Calculated properties

According to LDA, the (100) surface of TiNbSi4 [No. 12] (13.6 Å thick) has a density of states within about 0.2 eV of the Fermi level of 0.584 states/eV per atom.
At the LDA level, a 2D sheet of HfTa2TiSe8 [No. 8] (1L) shows a density of states within about 0.2 eV of the Fermi level of 0.497 states/eV per atom.
According to r2SCAN+rVV10, the S_{O} defect (next to 2 Ir and 1 Mg) in MgIrO4 [No. 30] (sublattice concentration 1/16) has a density of states within about 0.4 eV of the Fermi level of 0.637 states/eV per atom.
According to PBEsol, ScRh2Si [No. 139] has a calculated band gap of 0.00 eV.
According to r2SCAN, Ag2GeSiS4 [No. 31] has an energy of formation of -0.40 eV per atom.
According to LDA, a 2D sheet of ZrSn4S10 [No. 12] (1L) has an electron affinity of 5.96 eV.
According to HSE06, the Ga_{Sn} defect (4-fold site) in Ca2Rh4Sn3Sb [No. 21] (sublattice concentration 1/9) has a density of states within about 0.4 eV of the Fermi level of 0.376 states/eV per atom.
At the r2SCAN level, the (010) surface of Pd4Au3Sn2 [No. 12] (6.2 Å thick) shows a surface energy of 1.11 J/m².
According to PBEsol, the (001) surface of Al2GeO5 [No. 63] (4.7 Å thick) has an ionization potential of 5.69 eV.
According to r2SCAN+rVV10, the P_{Se} defect in CsCrSe2 [No. 166] (sublattice concentration 1/14) (remark: doubtful: it includes the strain energy of another functional's geometry) has a substitution energy of 2.00 eV.
According to r2SCAN+SOC, the W_{Al}^{0} defect (site 1 of 3) in WAl3 [No. 25] (Al-rich case, periodic cell with 32 atoms) has a defect formation energy of 1.47 eV.
At the HSEsol level, the (10-10) surface of ScAuSn [No. 186] (7.8 Å thick) (remark: doubtful: it includes the strain energy of another functional's geometry) shows a surface energy of 1.58 J/m².
At the PBEsol level, CaHgSn [No. 186] shows an energy of formation of -0.62 eV per atom.
At the LDA level, Rb2CaZn2Se4 [No. 12] (remark: doubtful) shows a hole mass (harmonic mean over directions) of 0.761 m_e.
According to LDA, the Vac_{N}^{0} defect (site 1 of 3) in ordered In0.6Al0.4N [No. 166] (70-atom host supercell, chemical potentials taken from the elemental phases) (remark: doubtful: it includes the strain energy of another functional's geometry) has a defect formation energy of 2.66 eV.
According to r2SCAN, BaCaAuO2Cl [P2/m] has a volume of 22.4 Å³ per atom.
According to r2SCAN+D3(BJ), the Pb_{Sn} defect (next to 3 S and 3 Se) in NbSn4S8Se2 [No. 164] (sublattice concentration 1/16) has a density of states within about 0.4 eV of the Fermi level of 0.178 states/eV per atom.
According to PBEsol, the O_{i}^{0} defect in KAgSiF6 [No. 149] (27-atom simulation cell) has a calculated widest gap near the Fermi level of 2.599 eV and a calculated gap between filled and empty levels of 0.000 eV.
At the PBEsol level, ordered Ge0.25Si0.75 [No. 63] (with +2.4% equibiaxial strain applied parallel to (010)) shows a lattice constant a of 7.947 Å, a lattice constant b of 10.79 Å and a lattice constant c of 3.974 Å.
At the vdW-DF2 level, the P_{Te} defect (site 3 of 4) in CdHg5S2Te4 [No. 156] (sublattice concentration 1/12) shows a substitution energy of 0.95 eV.
According to TM, the (001) surface of ScPtAg [No. 129] (8.7 Å thick) has a density of states within about 0.2 eV of the Fermi level of 0.622 states/eV per atom.
At the LDA level, the (10-10) surface of WPt5 [No. 155] (5.5 Å thick) shows a density of states within about 0.2 eV of the Fermi level of 0.881 states/eV per atom.
According to PBEsol, CoPdNi5 [No. 160] has a density of states within about 0.2 eV of the Fermi level of 1.449 states/eV per atom, a spin polarisation near the Fermi level of -74.88 % and a largest spin moment on one atom of 1.727 μB.
At the PET-OMat-S (machine-learned potential) level, Al substituting for Ge in La4Ge2As [I-42d] (1 in 8) shows a substitution energy of 1.55 eV.
According to WC, a neutral Sc-on-Bi antisite in a sheet of ScBiTe3 (35-atom cell, from the pure elements) (remark: doubtful: it includes the strain energy of another functional's geometry) has a defect formation energy of -2.55 eV.
According to HSE03, KNa2VO4 [I-42m] has a calculated smallest direct gap of 5.373 eV.
According to HSE06, a (100)-oriented film of CaFe2SiP (about 8 Å thick, with strontium in place of the outermost calcium) has a density of states within about 0.2 eV of the Fermi level of 0.166 states/eV per atom, a spin polarisation near the Fermi level of 61.46 % and a largest spin moment on one atom of 2.786 μB.
According to HSE06, Sn substituting for W (site 1 of 3) in W2N3 [Cm] (1 in 12) (remark: doubtful: it includes the strain energy of another functional's geometry) has a substitution energy of 8.18 eV.
According to r2SCAN, the Cl_{Br} defect in KIBr2 [No. 166] (sublattice concentration 1/14) (remark: doubtful) has a lattice constant c of 24.58 Å.
According to HSE06, the (010) surface of Cd4ZnTe5 [Cm] (9.0 Å film) has an ionization potential of 5.78 eV.
According to LDA, the (100) surface of Ni2AuCu [No. 119] (7.3 Å thick) has a density of states within about 0.2 eV of the Fermi level of 1.364 states/eV per atom, a spin polarisation near the Fermi level of -68.64 % and a largest spin moment on one atom of 0.549 μB.
At the PBEsol level, Ta6FeAlGa [No. 174] shows a volume of 16.4 Å³ per atom.